At the r2SCAN level, an O atom (bonded to 2 In and 1 Zn; 3.43 Å from the defect) at interstitial H (charge -1; as H on metal; nearest metals Zn at 1.7 Å, Zn at 1.7 Å, Zn at 2.4 Å, Zn at 2.5 Å and Zn at 3.0 Å) in amorphous InGaZnO<sub>4</sub> generated with a cooling rate of 270 K/ps (remark: such values missed their lab check; a learned potential made the glass; usually not the lowest form at this charge) shows a quadrupole coupling C_Q of ¹⁷O of 5.55 MHz and a field-gradient asymmetry η of 0.30.
According to r2SCAN, an O atom (bonded to 2 In and 2 Ga at 1.90 to 2.37 Å) in amorphous InGaO_x (In/Ga = 1/1) (defect-free quenched configuration #4) (remark: such values missed their lab check; a learned potential made the glass) has a quadrupole coupling C_Q of ¹⁷O of 2.62 MHz and a field-gradient asymmetry η of 0.58.
According to r2SCAN, an O atom (bonded to 1 In and 2 Ga at 1.84 to 2.03 Å) in amorphous In-Ga-Zn oxide (In:Ga:Zn = 2:2:1) (defect-free, quenched sample 1) (remark: such values missed their lab check; a learned potential made the glass) has a quadrupole coupling C_Q of ¹⁷O of 5.02 MHz and a field-gradient asymmetry η of 0.30.
According to r2SCAN, an O atom (bonded to 3 In and 1 Ga; 3.41 Å from the defect) at an O vacancy (charge +2; the missing O was bonded to 3 In and 1 Zn; nearest metals In at 2.2 Å, In at 2.2 Å, In at 2.4 Å, Zn at 2.9 Å and In at 3.6 Å) in amorphous mixed oxide of indium, gallium and zinc in the atomic proportions 2:1:1 (remark: such values missed their lab check; a learned potential made the glass; includes a lasting rearrangement of the glass) has a quadrupole coupling C_Q of ¹⁷O of -2.69 MHz and a field-gradient asymmetry η of 0.72.